DFT results

Within r2SCAN+rVV10 shifted to the HSE06 gap, C14H24CuN2O10S4 (P-1) is found to have a refractive index at 589 nm (at 55° from c) of 1.57, a refractive index at 589 nm (at 30° from a) of 1.72 and a refractive index at 589 nm (at 33° from b) of 1.72.
Within DFT (r2SCAN), AlCr<sub>5</sub>Se<sub>8</sub> (F-43m, #216) is found to have an elastic constant (C11) of 112 GPa, an elastic constant (C12) of 59.9 GPa and an elastic constant (C44) of 38.0 GPa.
CaY<sub>3</sub>Au<sub>2</sub> (Pmc2<sub>1</sub>, #26) was studied in DFT (r2SCAN), where its unscreened plasma energy of free electrons equals 2.16 eV, its least unscreened plasma energy over polarisations equals 1.42 eV, its lowest plasmon equals 11.95 eV, its plasmonic quality −ε1/ε2 at 633 nm equals 0.14, its sunlight absorbed by an opaque piece equals 48 % and its daylight through a 10 nm film equals 34 %.
Nd<sub>2</sub>TeO<sub>6</sub> (P2<sub>1</sub>2<sub>1</sub>2<sub>1</sub>, #19) was studied in DFT (r2SCAN), where its elastic constant (C44) equals 49.9 GPa, its elastic constant (C55) equals 59.6 GPa and its elastic constant (C66) equals 70.5 GPa.
Within DFT (r2SCAN), ScMg<sub>3</sub>Pt<sub>12</sub> (P4/mmm, #123) is found to have a field gradient Vzz (Sc) of -0.10 ×10²¹ V/m², a field gradient's asymmetry (Sc) of 0.00, a quadrupole coupling size (Sc) of 0.527 MHz and a highest NQR line (Sc) of 0.113 MHz.
Within DFT (r2SCAN), Au<sub>8</sub>In<sub>3</sub> (C2/m, #12) is found to have a resistivity times mean free path along worst axis of 12.4 ×10⁻¹⁶ Ω m².
Within DFT (r2SCAN), YRu<sub>4</sub>P<sub>3</sub> (P4/mmm, #123) is found to have a colour CIELAB (L*) of 73, a colour CIELAB (a*) of -3, a colour CIELAB (b*) of -2 and a colour CIELAB (C*) of 4.
Sr<sub>2</sub>Cu<sub>4</sub>Ge<sub>3</sub>Sb (P-4m2, #115) was studied in DFT (r2SCAN), where its colour CIELAB (L*) equals 73, its colour CIELAB (a*) equals 9, its colour CIELAB (b*) equals 15 and its colour CIELAB (C*) equals 18.